First-principles data

r2SCAN predicts that MnSn3S6 (P21/m) has an effective mass of electrons along the crystallographic b axis of 0.66 m_e, a me* at 3° from the (100) plane normal of 0.77 m_e and an electron mass 3° off the c-axis of 2.2 m_e. r2SCAN gives SrMoO4 (C2/m) an effective mass of electrons along the crystallographic b axis of 2.0 m_e, a [10−1]-direction electron mass of 2.3 m_e and a me* at 21° from [101] of 2.6 m_e. r²SCAN+rVV10 gives AgPbBiCl6 (P-31c) an in-plane electron effective mass m*ab of 1.3 m_e and an electron effective mass along c of 0.63 m_e. r²SCAN+rVV10 predicts that C8H6O2N2S4 (P-1) has a me* at 19° from [10−1] of 0.42 m_e, a me* at 24° from [101] of 5.8 m_e and a conduction-band effective mass at 4° to the b direction of 14 m_e. r²SCAN+rVV10 predicts that Ba2SmInS5 (Cmc21) has an electron mass parallel to the a-axis of 0.22 m_e, an electron effective mass along c of 0.39 m_e and an effective mass of electrons along the crystallographic b axis of 0.66 m_e. r²SCAN+rVV10 predicts that C5H10N2O2 (P21/c) has an electron effective mass me* at 9° from the (001) normal of 2.2 m_e, an effective mass of electrons along the crystallographic b axis of 2.2 m_e and an electron effective mass at 9° from the a axis of 4.7 m_e. r2SCAN predicts that CuRuTaO6 (P42nm) has an in-plane electron effective mass m*ab of 2.5 m_e and an electron effective mass along c of 3.7 m_e. r2SCAN gives Li2AgPaSe4 (P2/m) an effective mass of electrons along the crystallographic b axis of 5.0 m_e and a [101]-direction electron mass of 8.6 m_e. r²SCAN+rVV10 predicts that ordered NaIn1.5Ga0.5Br3 (C2/m) has an effective mass of electrons along the crystallographic b axis of 0.32 m_e, an electron effective mass along c of 0.34 m_e and an effective electron mass along a* of 0.56 m_e. r²SCAN+rVV10 gives Tl3Er2YS6 (C2/m) an effective mass of electrons along the ab-plane normal of 0.68 m_e, an effective mass of electrons along the crystallographic b axis of 1.1 m_e and an electron mass parallel to the a-axis of 1.1 m_e. r2SCAN predicts that CaGeO3 perovskite (Pnma) has an electron mass parallel to the a-axis of 0.43 m_e, an effective mass of electrons along the crystallographic b axis of 0.52 m_e and an electron effective mass along c of 0.60 m_e. r2SCAN gives Fr3Pb2F7 (I4/mmm) an in-plane electron effective mass m*ab of 0.46 m_e and an electron effective mass along c of 1.0 m_e. r2SCAN gives ErCuS2 (Pnma) an effective mass of electrons along the crystallographic b axis of 0.32 m_e, an electron effective mass along c of 2.6 m_e and an electron mass parallel to the a-axis of 3.1 m_e. r²SCAN+rVV10 predicts that Ca4Sb2Te (I-42d) has an in-plane electron effective mass m*ab of 1.4 m_e and an electron effective mass along c of 1.4 m_e. r2SCAN gives RbPu(AsO4)2 (P-1) an effective mass of electrons along the crystallographic b axis of 25 m_e. r²SCAN+rVV10 predicts that La2Se3 (Pnma) has an effective mass of electrons along the crystallographic b axis of 0.49 m_e, an electron effective mass along c of 0.55 m_e and an electron mass parallel to the a-axis of 0.70 m_e. r²SCAN+U gives MnCr2O4 (Pnma) an effective mass of electrons along the crystallographic b axis of 1.6 m_e, an electron mass parallel to the a-axis of 2.5 m_e and an electron effective mass along c of 7.3 m_e. r²SCAN+rVV10 predicts that CsK2Sn2Br7 (Imm2) has an electron mass parallel to the a-axis of 0.13 m_e and an electron effective mass along c of 1.5 m_e. r²SCAN+rVV10 predicts that C10H15ClN4O2S (P-1) has an electron mass parallel to the a-axis of 2.9 m_e and an effective electron mass at 7° to the b* axis of 36 m_e. r²SCAN+U gives Li5Mn2Fe3O10 (P-1) a [1−10]-direction electron mass of 5.8 m_e, a me* at 11° from [110] of 31 m_e and an electron effective mass me* at 10° from the (001) normal of 48 m_e. r²SCAN+rVV10 predicts that PdNpBr6 (C2/m) has an electron effective mass along c of 1.0 m_e and an effective mass of electrons along the crystallographic b axis of 3.9 m_e. r²SCAN+rVV10 gives K2B2S5 (Pnma) an electron effective mass along c of 0.82 m_e, an electron mass parallel to the a-axis of 2.4 m_e and an effective mass of electrons along the crystallographic b axis of 37 m_e. r²SCAN+rVV10 predicts that Na2Cd3Br8 (C2/m) has an effective mass of electrons along the crystallographic b axis of 0.31 m_e, an electron effective mass me* at 17° from the (001) normal of 0.32 m_e and an electron effective mass at 17° from the a axis of 0.38 m_e. r²SCAN+rVV10 predicts that K4La3PuTe8 (R-3m) has an in-plane electron effective mass m*ab of 7.9 m_e.